DFT results

Compound  Space group  Method  Calculated E_gap [eV]
rhombohedral ordered Mg₀.₅Cd₀.₅Se  No. 160  HSE06 hybrid DFT  2.30